r2SCAN molecular dynamics predicts that the recoil ejection of Mo from the surface of bare Mo(100) (kick along the outward normal to the Mo atom, which has 9 Mo-Mo bonds to the surface and is outermost, 0.79 nm² cell at 0 K, one trajectory after a recoil of 6.766 eV) has a local moment μ_Mo (within atomic spheres, t = 167.36 fs) of 4.50 μ_B, a local moment μ_Mo (within atomic spheres, t = 209.36 fs) of 4.54 μ_B and a local moment μ_Mo (within atomic spheres, t = 269.36 fs) of 4.56 μ_B.